compound; space group; theory; result
NbFe₃Ni₁₂; No. 123; r2SCAN meta-GGA; r²SCAN-calculated μ_0M_s 0.00 T
YMn2Ge2; I4/mmm; r2SCAN meta-GGA; r²SCAN-calculated μ_0M_s 0.00 T
AlTi₄Se₄S₄; No. 216; r2SCAN meta-GGA; r²SCAN-calculated μ_0M_s 0.00 T
FeCo8; I4/mmm; r2SCAN meta-GGA; r²SCAN-calculated μ_0M_s 2.08 T
CeFe3B2; Cmmm; r2SCAN meta-GGA; "r²SCAN-calculated μ_0M_s 0.46 T; μ0H_a (r2SCAN, self-consistent) 2.7 T; theoretical maximum BH product from self-consistent r2SCAN calculations 43 kJ/m³; self-consistent r2SCAN magnetic hardness parameter 1.70"
CaFeC; No. 129; r2SCAN meta-GGA; r²SCAN-calculated μ_0M_s 0.00 T
Ce₃Fe₂Ni₇; No. 166; r2SCAN meta-GGA; r²SCAN-calculated μ_0M_s 0.31 T
Sc₃Fe₈Al; No. 160; r2SCAN meta-GGA; r²SCAN-calculated μ_0M_s 0.00 T
BaMnC; No. 129; r2SCAN meta-GGA; r²SCAN-calculated μ_0M_s 0.00 T
FeCo₂; No. 123; r2SCAN meta-GGA; "r²SCAN-calculated μ_0M_s 2.29 T; μ0H_a (r2SCAN, self-consistent) -0.7 T; theoretical maximum BH product from self-consistent r2SCAN calculations 0 kJ/m³; self-consistent r2SCAN magnetic hardness parameter 0.00"
MnAl5; R-3c; r2SCAN meta-GGA; r²SCAN-calculated μ_0M_s 0.00 T
Ta₄MoFe; No. 123; r2SCAN meta-GGA; r²SCAN-calculated μ_0M_s 0.00 T
Y₂Mn₂Co₁₅; No. 166; r2SCAN meta-GGA; "r²SCAN-calculated μ_0M_s 1.51 T; μ0H_a (r2SCAN, self-consistent) 2.1 T; theoretical maximum BH product from self-consistent r2SCAN calculations 453 kJ/m³; self-consistent r2SCAN magnetic hardness parameter 0.83"